Simulation summary

* Ta<sub>4</sub>Se<sub>5</sub>S<sub>3</sub> in Cm, monoclinic: r2SCAN+D3(BJ) average DOS within approximately ±0.4 eV of the Fermi level 0.447 states/eV per atom, Hill-averaged shear modulus G<sub>H</sub> 24.62 GPa, Hill Young's modulus E<sub>H</sub> 62.07 GPa, energy relative to the composition-weighted average of TaSe<sub>2</sub> and TaS<sub>2</sub> in their R-3m forms 0.371 meV/atom, Poisson's ratio (Voigt–Reuss–Hill average) 0.261
* SrCa<sub>2</sub>In<sub>2</sub>Ge in Cmcm, orthorhombic, neutral indium vacancy (V<sub>In</sub>), 36-atom cell: TASK average DOS within approximately ±0.4 eV of the Fermi level 0.369 states/eV per atom
* TiSi<sub>2</sub> in P3<sub>2</sub>12, trigonal: vdW-DF-cx average DOS within approximately ±0.4 eV of the Fermi level 0.421 states/eV per atom
* MgCo<sub>2</sub>BiO<sub>6</sub> in R3, rhombohedral: DFT (LDA) average DOS within approximately ±0.4 eV of the Fermi level 0.458 states/eV per atom
* Ba<sub>2</sub>LaPd<sub>4</sub>Sn<sub>3</sub> in P-4m2, tetragonal: r2SCAN+SOC average DOS within approximately ±0.4 eV of the Fermi level 0.586 states/eV per atom
* Ag8Cu in P-3m1, neutral Cu vacancy, 36-atom cell: DFT-HSE06 average DOS within approximately ±0.4 eV of the Fermi level 0.232 states/eV per atom
* Y<sub>8</sub>IrZn<sub>2</sub> in P-1, triclinic, neutral interstitial iridium (Ir<sub>i</sub>), 33-atom cell: rev-vdW-DF2 average DOS within approximately ±0.4 eV of the Fermi level 0.895 states/eV per atom
* LaCo<sub>3</sub>Ga<sub>2</sub> in P6/mmm, hexagonal, zinc on the gallium site (Zn<sub>Ga</sub>), 1 in 12: r2SCAN+rVV10 average DOS within approximately ±0.4 eV of the Fermi level 0.694 states/eV per atom, spin polarization ratio near the Fermi energy -39.84 %, net magnetic moment of the simulation cell (spin only) 18.74 μ_B, largest atomic spin magnetic moment 1.739 μ_B
* Ta<sub>3</sub>Ru in Pm-3n, cubic: optB86b-vdW average DOS within approximately ±0.4 eV of the Fermi level 0.640 states/eV per atom
* CaZn<sub>4</sub>Ge<sub>3</sub> in P4/mmm, tetragonal, arsenic on the germanium site (As<sub>Ge</sub>) (8-fold site), 1 in 12: r2SCAN+SOC average DOS within approximately ±0.4 eV of the Fermi level 0.170 states/eV per atom
* HfZrCr4 in F-43m, Mo substituting for Cr, 1 in 16: DFT-r2SCAN average DOS within approximately ±0.4 eV of the Fermi level 0.716 states/eV per atom
* TaPt<sub>4</sub>Zn<sub>3</sub> in P4/mmm, tetragonal: DFT-HSE06 average DOS within approximately ±0.4 eV of the Fermi level 0.257 states/eV per atom
* Hf<sub>5</sub>Ge<sub>4</sub> in P6<sub>3</sub>/mcm, hexagonal, neutral germanium vacancy (V<sub>Ge</sub>) (8-fold site), 36-atom cell: TPSS average DOS within approximately ±0.4 eV of the Fermi level 0.482 states/eV per atom
* Nb<sub>2</sub>VW in P4/mmm, tetragonal, zirconium on the vanadium site (Zr<sub>V</sub>), 1 in 8: HSEsol (remark: not the ground state; doubtful) average DOS within approximately ±0.4 eV of the Fermi level 0.982 states/eV per atom
* VCo in Pm-3m, cubic: DFT-PBEsol average DOS within approximately ±0.4 eV of the Fermi level 1.220 states/eV per atom, spin polarization ratio near the Fermi energy 44.52 %, largest atomic spin magnetic moment 1.215 μ_B
* WCrCo<sub>2</sub> in P4/mmm, tetragonal: DFT-r2SCAN average DOS within approximately ±0.4 eV of the Fermi level 0.781 states/eV per atom